Simulation summary

Calculations on BaIr4Sb10Sn2 (space group C2/m, No. 12) with r2SCAN+rVV10 yield a ΔE_f of -0.5 eV per atom.

Calculations on Fe7Ga3 (space group C2/m, No. 12) with r²SCAN yield a ΔE_f of -0.1 eV per atom.